Computed values

We ran HSE06 on the point defect Pt_Ti in rutile titanium dioxide (space group P4_2/mnm, No. 136) (μ_tot(q = +2) = 2 μB, μ_tot(q = +1) = 1 μB) (remark: the spin is unsure; depends on the cell's size; from an extrapolated curve; such barriers missed their lab check, and real ones can be far lower) and found that its classical capture barrier from the configuration-coordinate curves (electron capture at charge +2) is 1.18 eV.

We ran r²SCAN+rVV10 on a single Co adatom on Au(100) and found that its distance to the nearest Au atom (at its lowest site) is 2.51 Å, its height above the clean surface's outermost atom (at its lowest site) is 1.19 Å, its Bader charge (at its lowest site) is 0.53 e and its magnitude of its Hirshfeld spin moment (at its lowest site) is 2.11 μB.

We ran HSE06 on r²SCAN geometries on an O atom (bonded to 2 In and 2 Zn; 3.97 Å from the defect) at interstitial H (charge +1; as a hydroxyl; nearest metals Zn at 2.4 Å, In at 2.5 Å, In at 2.6 Å, In at 2.7 Å and Zn at 2.8 Å) in amorphous indium-zinc oxide (2:1 In:Zn) (remark: such values missed their lab check; a learned potential made the glass) and found that its quadrupole coupling C_Q of ¹⁷O is 2.52 MHz.

When the band of the Si-O stretch of O bonded to Mg and Si (the lower in wavenumber of 2 such; one mode per cell) at the reacting site before the step Mg-O-H* + HfCl4 → Mg-O-HfCl3* + HCl (earlier: MgCp2 binds at O-H and loses Cp as CpH, then H2O replaces the grafted group's Cp with OH, releasing CpH) on α-cristobalite SiO2(101) surface with 4.9 single silanol groups per nm² (lateral cell size 1.6 nm²) is calculated with PBEsol (remark: other bonds also changed, which the equation doesn't show), the mean length of the stretching bonds is 1.591 Å.

We ran r2SCAN on pentatitanium trisilicide (space group P6_3/mcm, No. 193) (Mn5Si3 prototype, fully relaxed shear in the (01-10)[0001] slip system) and found that its distance between the Ti-Si neighbours that the load stretches most (at 17.5% shear strain) is 2.895 Å, its distance between the Ti-Si neighbours that the load stretches most (at 21% shear strain) is 2.985 Å, its distance between the Ti-Si neighbours that the load stretches most (at 22.8% shear strain) is 3.045 Å, its distance between the Ti-Si neighbours that the load stretches most (at 24.5% shear strain) is 3.113 Å, its distance between the Ti-Si neighbours that the load stretches most (at 25.4% shear strain) is 3.159 Å and its distance between the Ti-Si neighbours that the load stretches most (at 26.2% shear strain) is 3.228 Å.

We ran r²SCAN on HSE06 geometries on the C_Si-C_Si associate in 3C-silicon carbide (3C phase, +1 charge state, spin-1/2 state, near-Cs symmetry) and found that its net spin on all the C atoms is 0.95 electrons and its net spin on all the Si atoms is 0.05 electrons.

We ran HSE06 on F on O's site next to F on O's site in cubic Y2O3 (space group Ia-3) (charge -1, spin 1/2, about C1 symmetry, nucleus: Y with 6 O at 2.25 to 2.37 Å, 3.67 Å from the atom with the most spin) (remark: hardly checked against measurements for such a metal; the orbital term is left out, and may be large; the isotropic part lacks core polarization) and found that its isotropic ⁸⁹Y hyperfine coupling a is -19.3 MHz and its axial ⁸⁹Y hyperfine coupling b (A∥ = a + 2b) is -2.89 MHz.

When the recoil ejection of MoCl from the surface of initially bare Mo(110), then modified (added Cl: 3.6 per nm²) (kick along the outward normal to the group MoCl as a whole with ligands that it shared with its neighbours, which has 10 Mo-Mo and 2 Cl-Mo bonds to the surface and whose Mo lies 1.92 Å below the highest atom, 0.84 nm² cell at 0 K) is calculated with r²SCAN molecular dynamics (remark: not checked against measurements), the outward kinetic energy left to the MoCl once it has escaped (estimated after a recoil of 9.604 eV) is 0.45 eV and the outward kinetic energy left to the MoCl once it has escaped (estimated after a recoil of 12.27 eV) is 3.21 eV.